Calculated properties

OsTlCsO4 (I-4) by HSE06 → calculated lowest direct bandgap 2.57 eV, calculated fundamental gap including spin–orbit effects 2.53 eV, calculated smallest direct gap including spin–orbit coupling (SOC) 2.53 eV
C14H8I2N4 (P21/c) by r2SCAN+rVV10 → formation energy 0.24 eV/atom
OsCuCl6 (C2/m) by r2SCAN+U+rVV10 → formation energy -0.64 eV/atom
CuAl2Se4 (I-42m) by r2SCAN → 3d-projected electron count per Cu site in the occupied bands 9.6, centroid of the occupied Cu 3d PDOS (E_F = 0) -1.91 eV, 3p-projected electron count per Al site in the occupied bands 1.7, 4p-projected electron count per Se site in the occupied bands 4.6, centroid of the occupied Se 4p PDOS (E_F = 0) -2.75 eV
Ti3Mn5Ca7SrO22 (P1) by r2SCAN+U → 3d-projected electron count per Mn site in the occupied bands 4.9, band center ε_3d − E_VBM of occupied Mn states -3.82 eV, 3d-projected electron count per Ti site in the occupied bands 2.0, band center ε_3d − E_VBM of occupied Ti states -3.89 eV, 2p-projected electron count per O site in the occupied bands 5.1, band center ε_2p − E_VBM of occupied O states -2.94 eV
MnMo3Nb4 (P4/mmm) by r2SCAN → 4d-projected electron count per Nb site in the occupied bands 4.2, centroid of the occupied Nb 4d PDOS (E_F = 0) -2.17 eV, 4d-projected electron count per Mo site in the occupied bands 5.3, centroid of the occupied Mo 4d PDOS (E_F = 0) -2.05 eV, 3d-projected electron count per Mn site in the occupied bands 5.7, centroid of the occupied Mn 3d PDOS (E_F = 0) -2.18 eV
ZnIrNiZr (I-4m2) by r2SCAN → volume-normalised absorption cross-section of a small spherical particle in water over 400–700 nm 13 μm²/μm³, volume-normalised absorption cross-section of a small spherical particle in water over 700–1350 nm 4.6 μm²/μm³
PtCaAs (P-6m2) by r2SCAN → DOS at E_F 0.52 per eV per atom
CrPd2Se6 (C2/m) by r2SCAN+rVV10 → unscreened plasma frequency 2.45 eV, RMS Fermi velocity 4.32 ×10⁵ m/s, electrical resistivity times electron MFP 38.7 ×10⁻¹⁶ Ω m², ħω_p,min 1.43 eV, largest principal plasma frequency 2.92 eV, ρλ product along the best axis 29.0 ×10⁻¹⁶ Ω m²
Y3Pt7Au2 (R-3m) by r2SCAN → L* (CIELAB colour) 82, a* coordinate in CIELAB color space -1, CIELAB b* 0.00, metric chroma C*_ab 1
AlPtPdSc (F-43m) by r2SCAN → real part ε_1 of the complex permittivity for 633 nm light -7.2, imaginary part of the dielectric constant at a wavelength of 633 nm 6.2
HfHSBr (R3m) by r2SCAN+rVV10 shifted to the HSE06 gap → ordinary index n_o at 589 nm (E ⊥ c) 2.79, refractive index along the c axis at 589 nm 2.53
AcScNpO6 (P-31c) by r2SCAN+U → calculated E_g 2.74 eV
C23H32N4 (P1) by r2SCAN+rVV10 shifted to the HSE06 gap → direct-transition absorption onset at α = 1 × 10⁴ cm⁻¹ 3.27 eV, calculated absorption edge offset above E_g 0.03 eV, direct-transition absorption onset at α = 10 × 10⁴ cm⁻¹ 3.88 eV, direct optical absorption coefficient α at λ = 589 nm 0.00 per μm, photovoltaic efficiency limit of a 0.5 μm film from direct optical transitions 2.1 %
Np3CeO8 (Cmmm) by r2SCAN → formation energy -3.70 eV/atom
ZnTe2O5 (Pbcn) by r2SCAN → hole mass parallel to the c-axis 0.35 m_0, b-axis hole effective mass 1.1 m_0, a-axis hole effective mass 1.4 m_0